Relaxed structures from a DFT study of Pt on Ga's site in GaAl7N8 (Cm)

They can include metastable forms and reference structures, such as a clean host or a free molecule. Learned potentials proposed many of the starting structures, and made any amorphous part.

A periodic cell (Al28Ga3N32Pt, charge +1, atomic moments summing to 1.6 μB), relaxed in r2SCAN with forces of up to 0.15 eV/Å left:
64
Lattice="-5.0094 -6.2314 -5.3961 5.0094 -6.2314 5.3961 -5.0098 -6.2314 5.3975" pbc="T T T"
Al -5.025 -7.802 -2.64
N -4.378 -9.359 -1.827
Al -2.49 -9.345 -1.802
N -4.413 -6.23 -1.805
Al -2.507 -6.23 -1.804
Al -2.489 -3.114 -1.802
N -6.998 -12.461 0.001
Al -5.026 -12.461 0
Ga -5.006 -9.355 -0.006
N -6.958 -9.343 -0.003
N -1.903 -9.341 -0.002
Al -4.998 -6.23 0.001
N -1.956 -6.23 -0.005
Ga -0.007 -6.23 -0.005
N -1.903 -3.119 -0.002
Al -7.486 -10.869 0.929
N -4.391 -10.948 0.917
Al -2.497 -10.866 0.926
N -4.391 -7.767 0.9
Al -2.502 -7.786 0.898
N 0.62 -7.801 0.92
Al -2.502 -4.673 0.898
N 0.62 -4.659 0.921
N 0.629 -10.735 0.999
N 0.628 -1.725 0.999
N -6.895 -14.016 2.707
Al -4.994 -14.008 2.704
N -1.902 -14.024 2.71
N -6.895 -10.906 2.707
Al -4.994 -10.915 2.704
N -1.902 -10.898 2.71
Al -5.024 -7.828 2.658
N -1.887 -7.796 2.693
Al 0.013 -7.792 2.696
N -1.887 -4.663 2.693
Al 0.013 -4.668 2.696
Al -0.015 -10.889 2.755
N -4.365 -6.23 3.393
Al -2.458 -6.23 3.547
Al 2.499 -6.23 3.548
N -4.415 -15.575 3.591
Al -2.511 -15.583 3.594
N -4.381 -12.461 3.563
Al -2.491 -12.461 3.603
N -4.415 -9.348 3.591
Al -2.511 -9.34 3.594
N 0.631 -9.332 3.568
N 0.595 -6.23 3.607
Al -5.021 -15.523 5.378
N -1.892 -12.461 5.397
Al -5.021 -9.399 5.379
N -1.948 -9.348 5.393
Ga 0.003 -9.336 5.39
Pt -4.912 -6.23 5.388
N 3.07 -6.23 5.394
Al -2.5 -14.01 6.291
Al -2.5 -10.913 6.291
N 0.618 -10.923 6.296
Al -2.477 -7.822 6.326
Al 2.512 -7.825 6.322
N 0.619 -7.743 6.313
N -1.901 -14.021 8.089
N -1.901 -10.901 8.09
Al -0.015 -10.863 8.054

A periodic cell (Al28Ga3N32Pt, charge +3), relaxed in r2SCAN with forces of up to 0.14 eV/Å left:
64
Lattice="-5.0094 -6.2314 -5.3961 5.0094 -6.2314 5.3961 -5.0098 -6.2314 5.3975" pbc="T T T"
Al -5.04 -7.793 -2.6
Al -7.513 -9.352 -1.798
N -4.373 -9.348 -1.839
Al -2.486 -9.341 -1.802
N -4.406 -6.23 -1.801
Al -2.495 -6.23 -1.797
Al -2.485 -3.119 -1.802
Pt -9.885 -12.462 0.015
N -6.95 -12.462 0.009
N -1.877 -12.462 0.005
N -6.949 -9.342 -0.001
Ga -4.994 -9.345 -0.004
N -1.901 -9.34 0.001
Al -5.001 -6.231 0.011
N -1.944 -6.231 -0.001
Ga -0.004 -6.231 -0.004
N -1.901 -3.122 0.001
Al -7.405 -10.878 0.925
N -4.379 -10.943 0.915
Al -2.502 -10.841 0.942
N 0.632 -10.831 0.937
N -4.383 -7.752 0.926
Al -2.492 -7.778 0.906
N 0.629 -7.82 0.93
Al -2.492 -4.684 0.906
N 0.629 -4.641 0.93
N 0.633 -1.63 0.938
N -6.892 -14.017 2.708
Al -4.986 -14.002 2.706
N -1.896 -14.025 2.71
N -6.892 -10.907 2.707
Al -4.986 -10.922 2.706
N -1.896 -10.899 2.71
Al -5.039 -7.868 2.657
N -1.887 -7.794 2.701
Al 0.016 -7.795 2.704
N -1.887 -4.667 2.702
Al 0.016 -4.666 2.704
Al -0.03 -10.899 2.796
N -4.367 -6.231 3.538
Al 2.497 -6.23 3.526
N -4.408 -15.574 3.595
N -4.377 -12.462 3.568
Al -2.493 -12.462 3.609
N -4.407 -9.35 3.595
Al -2.503 -9.34 3.598
N 0.637 -9.344 3.557
Al -2.384 -6.231 3.572
N 0.608 -6.23 3.606
Al -5.04 -15.489 5.351
N -1.891 -12.462 5.4
Al -5.04 -9.435 5.35
N -1.939 -9.35 5.396
Ga 0.016 -9.348 5.392
Al 0.015 -6.231 5.396
Al -2.489 -14.01 6.293
Al -2.488 -10.913 6.293
N 0.627 -10.941 6.322
Al 2.507 -7.851 6.338
Al -2.396 -7.814 6.321
N 0.63 -7.75 6.311
N -1.895 -14.021 8.098
N -1.895 -10.902 8.097
Al -0.03 -10.826 8.053

A periodic cell (Al28Ga3N32Pt, charge -1, atomic moments summing to 1.6 μB), relaxed in r2SCAN with forces of up to 0.22 eV/Å left:
64
Lattice="-5.0094 -6.2314 -5.3961 5.0094 -6.2314 5.3961 -5.0098 -6.2314 5.3975" pbc="T T T"
Al -5.013 -7.788 -2.66
Al -7.52 -9.353 -1.796
N -4.375 -9.358 -1.821
Al -2.487 -9.348 -1.791
N -4.417 -6.23 -1.775
Al -2.517 -6.23 -1.792
Al -2.487 -3.111 -1.792
Al -4.974 -12.462 0.009
N -2.136 -12.461 0.038
N -6.97 -9.354 0.003
Ga -5.021 -9.371 -0.007
N -1.9 -9.353 0.01
Al 0.006 -9.374 0.009
Al -4.997 -6.23 0.018
N -1.962 -6.23 0.011
Ga -0.009 -6.229 0.004
N -1.901 -3.107 0.009
Al 0.005 -3.086 0.009
Al -7.519 -10.914 0.922
N -4.408 -10.929 0.945
Al -2.506 -10.896 0.931
N -4.398 -7.793 0.878
Al -2.505 -7.8 0.907
N 0.617 -7.814 0.908
Al -2.506 -4.66 0.907
N 0.616 -4.645 0.909
N 0.644 -10.782 1.036
N 0.644 -1.677 1.035
N -6.896 -14.012 2.724
Al -5.004 -14.015 2.717
N -1.902 -14.025 2.729
N -6.897 -10.91 2.723
Al -5.005 -10.908 2.718
N -1.903 -10.897 2.729
Al -0.004 -10.903 2.737
Al -5.011 -7.812 2.66
N -1.865 -7.815 2.69
Al 0.024 -7.798 2.69
Al 0.024 -4.661 2.691
N -1.864 -4.645 2.69
N -4.243 -6.23 3.184
N -4.412 -15.577 3.596
N -4.381 -12.462 3.57
Al -2.488 -12.461 3.607
N -4.413 -9.345 3.596
Al -2.511 -9.338 3.6
N 0.634 -9.333 3.574
Al -2.425 -6.229 3.558
N 0.587 -6.23 3.582
Al 2.511 -6.23 3.608
Pt -4.968 -6.229 5.117
N -1.898 -12.46 5.409
N -1.961 -9.336 5.398
Ga -0.012 -9.321 5.388
N -1.885 -6.23 5.396
Al -2.506 -14.02 6.297
Al -2.507 -10.901 6.298
N 0.611 -10.898 6.274
Al -2.509 -7.777 6.32
N 0.602 -7.763 6.34
Al 2.504 -7.796 6.328
N -1.903 -14.02 8.088
N -1.903 -10.902 8.089
Al -0.002 -10.879 8.057

A periodic cell (Al28Ga3N32Pt, charge -3), relaxed in r2SCAN with forces of up to 0.37 eV/Å left:
64
Lattice="-5.0094 -6.2314 -5.3961 5.0094 -6.2314 5.3961 -5.0098 -6.2314 5.3975" pbc="T T T"
Al -4.984 -7.789 -2.713
Al -7.506 -9.364 -1.817
N -4.369 -9.346 -1.812
Al -2.488 -9.341 -1.813
N -4.418 -6.23 -1.779
Al -2.519 -6.229 -1.8
Al -2.489 -3.119 -1.811
N -6.81 -12.46 0.004
Al -4.853 -12.462 0.004
N -6.953 -9.355 -0.032
Ga -5.019 -9.335 0.003
N -1.912 -9.334 -0.001
Al -5 -6.23 0.026
N -1.968 -6.23 0.003
N -1.912 -3.126 0
N -2.408 -12.46 0.092
Al -7.508 -10.924 0.896
Al -2.524 -10.871 0.926
N -4.409 -7.767 0.923
Al -2.515 -7.79 0.92
N 0.609 -7.814 0.865
Al -2.515 -4.671 0.92
N 0.609 -4.645 0.864
N -4.428 -10.882 0.956
N 0.706 -10.744 1.023
N 0.707 -1.713 1.022
N -6.889 -14.001 2.724
Al -5.007 -14.031 2.714
N -1.885 -14.03 2.71
N -6.888 -10.92 2.723
Al -5.006 -10.891 2.713
N -1.885 -10.892 2.71
Al 0.026 -10.902 2.684
N -1.809 -7.829 2.671
Al 0.07 -7.807 2.667
Al 0.07 -4.652 2.666
N -1.808 -4.631 2.67
Al -5.023 -7.734 2.782
N -4.07 -6.23 3.236
N -4.373 -12.461 3.544
N 0.61 -6.229 3.537
N -4.396 -15.574 3.588
Al -2.476 -12.461 3.575
N -4.397 -9.349 3.588
Al -2.497 -9.328 3.579
N 0.64 -9.345 3.586
Al -2.316 -6.23 3.576
Al 2.595 -6.23 3.61
Al -4.999 -15.654 5.391
Ga -5.021 -12.461 5.38
N -1.904 -12.462 5.381
Ga -0.011 -9.356 5.401
Al -4.999 -9.267 5.391
N -1.944 -9.336 5.364
Al -2.519 -14.039 6.258
Al -2.519 -10.884 6.258
N 0.6 -10.924 6.319
Al -2.497 -7.766 6.292
Al 2.486 -7.819 6.322
N 0.582 -7.81 6.354
N -1.942 -14.057 8.026
N -1.942 -10.866 8.026
Al -0.014 -10.958 8.178
Pt -0.34 -12.461 10.307

A periodic cell (Al28Ga3N32Pt, charge -2, atomic moments summing to 0.8 μB), relaxed in r2SCAN with forces of up to 0.30 eV/Å left:
64
Lattice="-5.0094 -6.2314 -5.3961 5.0094 -6.2314 5.3961 -5.0098 -6.2314 5.3975" pbc="T T T"
Al -5.009 -7.79 -2.663
Al -7.512 -9.355 -1.805
N -4.364 -9.353 -1.813
Al -2.482 -9.347 -1.795
N -4.416 -6.226 -1.781
Al -2.518 -6.228 -1.8
Al -2.493 -3.118 -1.81
N -6.954 -9.35 -0.018
Ga -5.013 -9.355 0.004
N -1.897 -9.348 0.006
Al -4.995 -6.228 0.019
N -1.965 -6.232 0.003
N -1.914 -3.122 -0.003
N -2.198 -12.479 0.07
Al -7.534 -10.91 0.903
N -4.401 -10.923 0.937
Al -2.495 -10.897 0.926
N -4.405 -7.781 0.904
Al -2.512 -7.797 0.913
N 0.614 -7.795 0.882
Al -2.508 -4.665 0.904
N 0.617 -4.633 0.885
N 0.677 -10.745 1.008
N 0.644 -1.695 1.047
N -6.898 -14.01 2.717
Al -5.008 -14.015 2.71
N -1.899 -14.028 2.723
N -6.891 -10.918 2.714
Al -5.002 -10.907 2.702
N -1.885 -10.896 2.718
Al 0.021 -10.898 2.684
Al -5.016 -7.769 2.744
N -1.843 -7.811 2.684
Al 0.045 -7.794 2.673
Al 0.049 -4.651 2.675
N -1.832 -4.63 2.674
N -4.156 -6.179 3.149
N -4.407 -15.566 3.588
N -4.376 -12.461 3.554
Al -2.481 -12.457 3.591
N -4.392 -9.369 3.574
Al -2.5 -9.337 3.586
N 0.631 -9.332 3.57
Al -2.384 -6.214 3.561
N 0.605 -6.225 3.565
Al 2.553 -6.247 3.62
Pt -5.106 -6.447 4.955
Al -4.989 -15.614 5.406
N -1.897 -12.456 5.395
Ga -5.018 -12.448 5.387
Al -5.011 -9.28 5.376
N -1.961 -9.33 5.388
Ga -0.016 -9.323 5.376
N -1.857 -6.226 5.393
Al 0.065 -6.229 5.395
Al -2.51 -14.026 6.276
Al -2.509 -10.894 6.285
N 0.606 -10.894 6.269
Al -2.52 -7.764 6.304
N 0.591 -7.775 6.339
Al 2.492 -7.815 6.325
N -1.928 -14.039 8.053
N -1.902 -10.897 8.077
Al 0.008 -10.876 8.067

A periodic cell (Al28Ga3N32Pt, atomic moments summing to 2.4 μB), relaxed in r2SCAN with forces of up to 0.20 eV/Å left:
64
Lattice="-5.0094 -6.2314 -5.3961 5.0094 -6.2314 5.3961 -5.0098 -6.2314 5.3975" pbc="T T T"
Al -5.004 -7.799 -2.668
N -4.374 -9.36 -1.828
Al -2.483 -9.348 -1.8
N -4.411 -6.23 -1.801
Al -2.507 -6.229 -1.803
Al -2.483 -3.111 -1.8
N -6.903 -12.461 0.001
Al -4.986 -12.462 0.001
N -6.956 -9.339 -0.007
Ga -5.013 -9.347 -0.006
N -1.897 -9.348 0.004
Al -4.997 -6.23 0.001
N -1.952 -6.23 -0.002
N -1.896 -3.111 0.004
Al -7.469 -10.898 0.914
N -4.416 -10.924 0.93
Al -2.529 -10.878 0.919
N -4.389 -7.763 0.902
Al -2.498 -7.79 0.901
N 0.622 -7.804 0.916
Al -2.498 -4.67 0.9
N 0.622 -4.656 0.916
N 0.678 -10.751 0.994
N 0.678 -1.709 0.994
N -6.893 -14.016 2.717
Al -5.001 -14.015 2.709
N -1.893 -14.026 2.701
N -6.893 -10.906 2.717
Al -5.001 -10.907 2.709
N -1.893 -10.896 2.7
Al 0.005 -10.892 2.728
Al -5.006 -7.805 2.676
N -1.886 -7.803 2.691
Al 0.007 -7.795 2.691
N -1.886 -4.656 2.691
Al 0.006 -4.665 2.691
N -4.315 -6.23 3.404
N -4.412 -15.577 3.594
Al -2.507 -15.579 3.593
N -4.374 -12.461 3.557
Al -2.48 -12.461 3.592
N -4.412 -9.345 3.594
Al -2.508 -9.343 3.593
N 0.636 -9.331 3.569
Al -2.441 -6.23 3.58
N 0.57 -6.23 3.578
Al 2.467 -6.23 3.56
Al -5.002 -15.555 5.391
Ga -5.011 -12.461 5.39
N -1.893 -12.461 5.394
Al -5.002 -9.367 5.391
N -1.947 -9.352 5.389
Ga -0.003 -9.345 5.39
N 2.849 -6.23 5.392
Pt 4.957 -6.23 5.378
Al -2.497 -14.014 6.293
Al -2.498 -10.908 6.293
N 0.621 -10.928 6.298
Al -2.46 -7.793 6.31
N 0.594 -7.768 6.326
Al 2.48 -7.813 6.316
N -1.896 -14.013 8.092
N -1.896 -10.909 8.092
Al 0.003 -10.886 8.072

A periodic cell (Al28Ga3N32Pt, charge +2, atomic moments summing to 0.8 μB), relaxed in r2SCAN with forces of up to 0.14 eV/Å left:
64
Lattice="-5.0094 -6.2314 -5.3961 5.0094 -6.2314 5.3961 -5.0098 -6.2314 5.3975" pbc="T T T"
Al -5.041 -7.787 -2.61
N -4.381 -9.35 -1.837
Al -2.492 -9.343 -1.802
N -4.413 -6.23 -1.789
Al -2.505 -6.229 -1.797
Al -2.491 -3.116 -1.802
N -6.965 -9.35 0
Ga -5.007 -9.357 -0.009
N -1.903 -9.348 -0.001
Al -5.004 -6.23 0.008
N -1.954 -6.23 -0.001
Ga -0.011 -6.23 -0.004
N -1.903 -3.112 -0.001
Al -7.455 -10.882 0.935
N -4.388 -10.948 0.917
Al -2.498 -10.863 0.932
N -4.391 -7.768 0.899
Al -2.5 -7.787 0.897
N 0.619 -7.82 0.924
Al -2.5 -4.673 0.897
N 0.619 -4.64 0.924
N 0.62 -10.83 0.997
N 0.62 -1.63 0.998
Al -5.042 -7.851 2.636
N -6.894 -14.015 2.711
Al -4.992 -14.006 2.71
N -1.909 -14.024 2.714
N -6.893 -10.907 2.711
Al -4.992 -10.917 2.71
N -1.908 -10.899 2.714
N -1.89 -7.797 2.691
Al 0.011 -7.795 2.698
N -1.89 -4.662 2.691
Al 0.01 -4.664 2.699
Al -0.031 -10.904 2.786
N -4.377 -6.23 3.404
Al -2.428 -6.23 3.539
Al 2.496 -6.23 3.533
N -4.418 -15.585 3.595
Al -2.514 -15.587 3.595
N -4.383 -12.461 3.569
Al -2.499 -12.461 3.61
N -4.418 -9.337 3.595
Al -2.514 -9.335 3.595
N 0.629 -9.341 3.558
N 0.597 -6.229 3.604
Pt -4.864 -6.23 5.337
Al -5.033 -15.526 5.371
N -1.898 -12.461 5.401
Al -5.033 -9.397 5.371
N -1.956 -9.34 5.396
Ga 0.002 -9.334 5.386
N -1.979 -6.23 5.389
Al -0.006 -6.23 5.393
N 3.113 -6.23 5.38
Al -2.501 -14.013 6.289
Al -2.501 -10.909 6.289
N 0.618 -10.923 6.295
Al -2.445 -7.809 6.331
Al 2.511 -7.828 6.328
N 0.622 -7.743 6.313
Al -0.033 -10.84 8.032
N -1.906 -14.023 8.087
N -1.906 -10.899 8.087

A periodic cell (Al28Ga3N32Pt, charge -2, atomic moments summing to 0.8 μB), relaxed in r2SCAN with forces of up to 0.33 eV/Å left:
64
Lattice="-5.0094 -6.2314 -5.3961 5.0094 -6.2314 5.3961 -5.0098 -6.2314 5.3975" pbc="T T T"
Al -5 -7.77 -2.717
Al -7.518 -9.377 -1.783
N -4.369 -9.358 -1.828
Al -2.478 -9.36 -1.788
N -4.397 -6.245 -1.764
Al -2.498 -6.244 -1.784
Al -2.479 -3.129 -1.788
N -6.938 -9.357 0.001
Ga -5.001 -9.354 -0.002
N -1.891 -9.362 0.023
Al -4.986 -6.244 0.025
N -1.947 -6.246 0.021
Ga 0.004 -6.241 0.009
N -1.891 -3.127 0.022
Pt -0.398 -12.48 0.246
Al -7.433 -10.939 0.918
Al -2.509 -10.915 0.936
N -4.388 -7.783 0.914
Al -2.5 -7.808 0.925
N 0.623 -7.835 0.907
Al -2.499 -4.682 0.923
N 0.626 -4.651 0.909
N -4.419 -10.903 0.968
N 0.766 -10.787 1.013
N 0.769 -1.704 1.015
N -1.908 -14.054 2.743
N -6.869 -14.025 2.745
Al -4.988 -14.045 2.736
N -6.869 -10.926 2.745
Al -4.988 -10.907 2.737
N -1.906 -10.9 2.742
Al 0.01 -10.949 2.68
Al -4.986 -7.766 2.723
N -1.878 -7.827 2.703
Al 0.002 -7.823 2.684
N -1.876 -4.664 2.702
Al 0.004 -4.663 2.686
N -4.283 -6.243 3.4
N 0.55 -6.244 3.518
Al 2.458 -6.244 3.528
N -4.407 -15.606 3.612
N -4.364 -12.477 3.574
Al -2.473 -12.476 3.61
N 0.638 -9.36 3.567
N -4.409 -9.344 3.611
Al -2.51 -9.347 3.614
Al -2.471 -6.245 3.61
N 2.551 -6.243 5.338
Al -4.981 -15.645 5.414
N -1.89 -12.478 5.415
N -1.928 -9.364 5.397
Ga 0.01 -9.368 5.393
Al -4.98 -9.306 5.413
N -1.807 -6.245 5.401
Al 0.143 -6.244 5.396
Al -2.496 -14.047 6.298
Al -2.493 -10.907 6.298
N 0.623 -10.938 6.31
Al -2.422 -7.782 6.314
Al 2.501 -7.806 6.331
N 0.59 -7.818 6.362
N -1.895 -14.037 8.086
Al 0.025 -10.951 8.119
N -1.893 -10.914 8.086

A periodic cell (Al28Ga3N32Pt, charge -2, atomic moments summing to 0.8 μB), relaxed in r2SCAN with forces of up to 0.32 eV/Å left:
64
Lattice="-5.0094 -6.2314 -5.3961 5.0094 -6.2314 5.3961 -5.0098 -6.2314 5.3975" pbc="T T T"
Al -4.989 -7.789 -2.715
Al -7.513 -9.353 -1.799
N -4.388 -9.356 -1.815
Al -2.501 -9.339 -1.806
N -4.422 -6.235 -1.766
Al -2.523 -6.232 -1.793
Al -2.486 -3.114 -1.786
N -6.856 -12.466 0.008
Al -4.931 -12.463 0.005
N -6.977 -9.365 0.004
Ga -5.03 -9.367 -0.008
N -1.924 -9.333 0.003
Al -5.001 -6.23 0.035
N -1.974 -6.229 0.013
Ga -0.015 -6.247 0
N -1.903 -3.115 0.015
Al 0.015 -3.073 0.023
N -2.188 -12.443 0.07
Al -7.531 -10.935 0.917
Al -2.515 -10.878 0.934
N -4.407 -7.795 0.89
Al -2.513 -7.795 0.917
N 0.61 -7.836 0.889
Al -2.516 -4.665 0.926
N 0.604 -4.666 0.886
N -4.419 -10.916 0.957
N 0.684 -1.723 1.016
N 0.643 -10.764 1.059
N -6.891 -14.002 2.722
Al -5.004 -14.015 2.71
N -1.887 -14.026 2.728
N -6.901 -10.914 2.726
Al -5.011 -10.907 2.722
N -1.905 -10.896 2.731
Al -0.006 -10.907 2.74
Al -5.006 -7.818 2.681
N -1.837 -7.827 2.688
Al 0.045 -7.81 2.682
N -1.851 -4.652 2.699
Al 0.039 -4.662 2.679
N -4.179 -6.287 3.188
N -4.395 -15.552 3.582
N -4.38 -12.461 3.563
Al -2.484 -12.467 3.601
N -4.412 -9.355 3.602
Al -2.507 -9.335 3.6
N 0.64 -9.342 3.589
Al -2.396 -6.248 3.58
N 0.602 -6.234 3.566
Al 2.549 -6.21 3.627
Al -5.023 -15.65 5.382
N -1.904 -12.467 5.406
N -1.944 -9.338 5.384
Ga -0.004 -9.338 5.409
Al -2.515 -14.031 6.296
Al -2.519 -10.892 6.281
N 0.602 -10.91 6.319
Al -2.527 -7.778 6.306
N 0.615 -7.769 6.343
Al 2.522 -7.792 6.33
N -1.905 -14.025 8.089
N -1.935 -10.882 8.058
Al -0.015 -10.925 8.157
Pt -0.089 -12.2 10.394

A periodic cell (Al28Ga3N32Pt, charge -3), relaxed in r2SCAN with forces of up to 0.32 eV/Å left:
64
Lattice="-5.0094 -6.2314 -5.3961 5.0094 -6.2314 5.3961 -5.0098 -6.2314 5.3975" pbc="T T T"
Al -5.016 -7.748 -2.76
Al -7.526 -9.364 -1.793
N -4.383 -9.338 -1.821
Al -2.49 -9.334 -1.805
N -4.407 -6.226 -1.78
Al -2.506 -6.236 -1.801
Al -2.498 -3.122 -1.807
N -2.444 -12.358 -0.071
N -6.804 -12.454 -0.004
Al -4.836 -12.443 -0.013
N -6.959 -9.346 -0.006
Ga -5.025 -9.327 -0.004
N -1.902 -9.322 0.005
Al -5.002 -6.229 0.013
N -1.962 -6.238 0.007
Ga -0.007 -6.208 -0.008
N -1.947 -3.174 -0.005
Al -0.018 -2.99 -0.007
Al -7.511 -10.928 0.897
Al -2.533 -10.855 0.913
N -4.41 -7.758 0.924
Al -2.521 -7.786 0.917
N 0.61 -7.796 0.883
Al -2.52 -4.684 0.917
N 0.606 -4.623 0.878
N -4.436 -10.867 0.963
N 0.7 -10.735 0.988
N 0.896 -1.821 1.082
Al 0.013 -10.923 2.648
N -6.832 -14.007 2.746
Al -4.955 -14.022 2.714
N -6.894 -10.919 2.719
Al -5.01 -10.886 2.72
N -1.901 -10.892 2.705
N -1.878 -7.811 2.69
Al 0.005 -7.802 2.664
N -1.877 -4.651 2.691
Al 0.006 -4.636 2.663
N -1.928 -14.047 2.754
Al -5.007 -7.746 2.768
N -4.269 -6.208 3.378
N 0.629 -9.339 3.548
N 0.55 -6.222 3.499
Al 2.468 -6.212 3.533
N -4.413 -15.587 3.599
Al -2.478 -12.461 3.59
N -4.368 -12.446 3.558
N -4.398 -9.346 3.593
Al -2.502 -9.34 3.599
Al -2.464 -6.228 3.606
Al -4.993 -15.612 5.405
N -1.904 -12.454 5.4
N -1.881 -9.358 5.366
Ga 0.051 -9.344 5.383
Pt 4.643 -6.623 5.566
Al -2.512 -14.027 6.283
Al -2.511 -10.873 6.275
N 0.608 -10.93 6.305
Al -2.355 -7.783 6.306
N 0.633 -7.786 6.341
Al 2.602 -7.749 6.274
N -1.917 -14.021 8.071
N -1.899 -10.886 8.064
Al 0.016 -10.927 8.11

A periodic cell (Al28Ga3N32Pt, charge -3), relaxed in r2SCAN with forces of up to 0.16 eV/Å left:
64
Lattice="-5.0094 -6.2314 -5.3961 5.0094 -6.2314 5.3961 -5.0098 -6.2314 5.3975" pbc="T T T"
Al -5.004 -7.763 -2.742
N -4.388 -9.343 -1.828
Al -2.502 -9.341 -1.803
N -4.419 -6.23 -1.776
Al -2.519 -6.229 -1.795
Al -2.501 -3.118 -1.802
N -6.803 -12.462 0.003
Pt -0.445 -12.442 -0.016
Al -0.004 -9.434 0.001
N -6.946 -9.339 -0.021
Ga -5.012 -9.333 -0.001
N -1.924 -9.322 0.005
Al -5.009 -6.23 0.021
N -1.97 -6.229 0.011
Ga -0.014 -6.231 -0.005
N -1.922 -3.135 0.006
Al -0.001 -3.029 0.001
Al -7.459 -10.921 0.902
Al -2.49 -10.904 0.9
N -4.414 -7.758 0.924
Al -2.526 -7.788 0.919
N 0.599 -7.823 0.878
Al -2.526 -4.671 0.92
N 0.599 -4.638 0.878
N -4.429 -10.867 0.968
N 0.763 -10.727 1.023
N 0.755 -1.73 1.019
N -6.886 -14.006 2.735
Al -5.005 -14.034 2.723
N -1.909 -14.033 2.718
N -6.883 -10.915 2.736
Al -5.002 -10.889 2.722
N -1.909 -10.889 2.72
Al 0.005 -10.929 2.654
N -1.872 -7.817 2.687
Al 0.01 -7.813 2.665
N -1.872 -4.642 2.687
Al 0.01 -4.648 2.665
Al -5.012 -7.745 2.758
N -4.226 -6.23 3.371
N 0.548 -6.231 3.491
N -4.413 -15.585 3.601
Al -2.516 -15.587 3.594
N -4.379 -12.462 3.557
Al -2.486 -12.461 3.586
N -4.413 -9.337 3.6
Al -2.516 -9.336 3.594
N 0.622 -9.349 3.57
Al -2.427 -6.23 3.604
Al 2.491 -6.23 3.561
N -1.912 -12.461 5.395
N -1.939 -9.351 5.375
Ga -0.005 -9.359 5.396
Al 0.198 -6.231 5.393
N 2.427 -6.234 5.369
Al -2.523 -14.036 6.279
Al -2.523 -10.887 6.278
N 0.596 -10.933 6.321
Al -2.456 -7.769 6.298
Al 2.512 -7.791 6.298
N 0.577 -7.826 6.366
N -1.921 -14.031 8.062
N -1.922 -10.891 8.062
Al -0.004 -10.946 8.157

A periodic cell (Al28Ga3N32Pt, charge -1, atomic moments summing to 1.6 μB), relaxed in r2SCAN with forces of up to 0.24 eV/Å left:
64
Lattice="-5.0094 -6.2314 -5.3961 5.0094 -6.2314 5.3961 -5.0098 -6.2314 5.3975" pbc="T T T"
Al -4.982 -7.784 -2.722
N -4.365 -9.35 -1.845
Al -7.508 -9.349 -1.814
Al -2.474 -9.349 -1.811
N -4.406 -6.23 -1.805
Al -2.502 -6.23 -1.812
Al -2.474 -3.11 -1.811
N -6.943 -9.336 -0.023
Ga -5.007 -9.329 -0.017
N -1.89 -9.346 -0.003
Al -4.989 -6.23 -0.007
N -1.943 -6.23 -0.011
N -1.89 -3.113 -0.003
Al -7.447 -10.92 0.89
N -4.433 -10.888 0.941
Al -2.545 -10.869 0.911
N -4.38 -7.752 0.904
Al -2.489 -7.788 0.896
N 0.629 -7.817 0.894
Al -2.489 -4.671 0.896
N 0.629 -4.642 0.894
N 0.73 -10.797 0.96
N 0.729 -1.663 0.961
N -6.886 -14.015 2.714
Al -5.002 -14.026 2.711
N -1.885 -14.027 2.688
N -6.886 -10.907 2.714
Al -5.002 -10.896 2.711
N -1.884 -10.895 2.688
Al 0.028 -10.907 2.673
Al -4.982 -7.772 2.703
N -1.874 -7.808 2.679
Al 0.01 -7.804 2.669
N -1.874 -4.651 2.679
Al 0.01 -4.656 2.669
N -4.363 -12.461 3.544
N -4.266 -6.23 3.45
N 0.555 -6.23 3.525
Al 2.454 -6.23 3.536
N -4.401 -15.582 3.588
Al -2.469 -12.461 3.577
N -4.402 -9.34 3.588
Al -2.499 -9.341 3.583
N 0.644 -9.341 3.551
Al -2.42 -6.23 3.597
Al -4.981 -15.605 5.388
Ga -5.001 -12.461 5.38
N -1.889 -12.461 5.383
N -1.934 -9.355 5.373
Ga 0.002 -9.363 5.379
Al -4.981 -9.317 5.388
N -1.817 -6.23 5.388
Al 0.11 -6.23 5.386
N 2.602 -6.229 5.377
Pt 4.677 -6.23 5.374
Al -2.49 -14.022 6.281
Al -2.49 -10.9 6.281
N 0.629 -10.939 6.3
Al -2.437 -7.771 6.286
N 0.576 -7.804 6.337
Al 2.464 -7.821 6.307
N -1.886 -14.012 8.076
N -1.886 -10.91 8.076
Al 0.028 -10.919 8.099

A periodic cell (Al28Ga3N32Pt, charge -2, atomic moments summing to 0.8 μB), relaxed in r2SCAN with forces of up to 0.37 eV/Å left:
64
Lattice="-5.0094 -6.2314 -5.3961 5.0094 -6.2314 5.3961 -5.0098 -6.2314 5.3975" pbc="T T T"
Al -5.015 -7.783 -2.655
Al -7.517 -9.355 -1.796
N -4.369 -9.348 -1.808
Al -2.486 -9.344 -1.786
N -4.422 -6.224 -1.766
Al -2.523 -6.227 -1.792
Al -2.501 -3.121 -1.806
N -6.855 -12.456 0.009
Al -4.931 -12.46 0.004
N -6.953 -9.352 -0.012
Ga -5.014 -9.354 0.012
Al 0.016 -9.387 0.023
N -1.903 -9.345 0.015
Al -5.002 -6.23 0.035
N -1.975 -6.23 0.014
Ga -0.016 -6.213 -0.001
N -1.924 -3.126 0.003
N -2.188 -12.481 0.072
Al -7.537 -10.912 0.909
N -4.395 -10.922 0.947
Al -2.489 -10.899 0.934
N -4.408 -7.781 0.923
Al -2.517 -7.795 0.926
N 0.604 -7.794 0.885
Al -2.513 -4.664 0.917
N 0.61 -4.624 0.889
N 0.683 -10.738 1.015
N 0.642 -1.694 1.058
N -6.902 -14.007 2.726
Al -5.012 -14.015 2.721
N -1.905 -14.026 2.732
N -6.891 -10.921 2.721
Al -5.004 -10.907 2.71
N -1.887 -10.895 2.728
Al 0.021 -10.901 2.681
N -1.851 -7.807 2.699
Al 0.04 -7.797 2.679
N -1.837 -4.632 2.688
Al 0.045 -4.649 2.682
Al -5.024 -7.766 2.762
N -4.176 -6.172 3.189
N -4.412 -15.567 3.601
N -4.38 -12.461 3.563
Al -2.484 -12.455 3.601
N -4.394 -9.371 3.582
Al -2.503 -9.337 3.597
N 0.622 -9.335 3.581
Al -2.394 -6.211 3.582
N 0.603 -6.225 3.566
Al 2.551 -6.25 3.627
Pt -5.1 -6.495 4.996
N -1.905 -12.455 5.406
Al -5.022 -9.273 5.382
N -1.967 -9.327 5.4
Ga -0.021 -9.324 5.387
Al -2.519 -14.03 6.281
Al -2.515 -10.891 6.297
N 0.602 -10.896 6.286
Al -2.522 -7.756 6.312
Al 2.494 -7.813 6.331
N 0.59 -7.775 6.353
N -1.935 -14.042 8.057
N -1.905 -10.897 8.09
Al 0.003 -10.873 8.077
